Simulation summary

We ran r2SCAN with HSE06 band edges on a Mg_Na center in NaLi3SiO4 (space group #88) (in the growth limit that most favours this defect) (remark: further charges may be stable) and found that its formation energy ΔEf with the Fermi level at the center of the bandgap is 0.21 eV.
When F on O's site in AuOF (space group R-3) is calculated with r2SCAN with HSE06 band edges, the N_unpaired (q = +1) is 0.00, the N_unpaired (q = 0) is 1 and the N_unpaired (q = -1) is 0.00.
When La on Hf's site next to Mg on Hf's site in HfO2 (space group Pca21) is calculated with HSE06 (remark: the host may rearrange around La_Hf–Mg_Hf(+2); the host may rearrange around La_Hf(+1); the host may rearrange around Mg_Hf(+1)), the binding energy (energy cost of separating the pair) for (La_Hf–Mg_Hf)[+2] from La_Hf[+1] + Mg_Hf[+1] is 0.83 eV.
We ran r2SCAN with HSE06 band edges on a Na_Ca center in Ca2(Se2O5)(SeO3) (space group #2) (2i site at (0.21, 0.34, 0.04), under the growth conditions most favorable for the defect) and found that its E_f(q = +1, EF = E_VBM) is 0.53 eV, its E_f(q = 0, EF = E_VBM) is 0.91 eV and its E_f(q = -1, EF = E_VBM) is 2.31 eV.
We ran r2SCAN with HSE06 band edges on Mo vacancy in In6MoO12 (space group R-3) and found that its N_unpaired (q = -6) is 0.00.
We ran r2SCAN with HSE06 band edges on a Be_Al center in Al2Se3 (space group #9) (lattice site 4a (0.16 0.4 0.49), growth environment most favourable for its incorporation) (remark: further charges may be stable) and found that its E_f(q = +1, EF = E_VBM) is 1.46 eV, its E_f(q = 0, EF = E_VBM) is 0.62 eV and its E_f(q = -1, EF = E_VBM) is 1.40 eV.
When V4MoFe(1 0 0) (space group #123) (a half-occupied layer of V2Mo termination above V2Fe) is calculated with r²SCAN, the isotropic surface stress f (tensile positive) is 1.5 N/m.
We ran r2SCAN with HSE06 band edges on a V_F center in CaSnF6 (space group #225) and found that its free-to-bound emission linewidth at room temperature (hole capture in charge state 0) is 0.91 eV.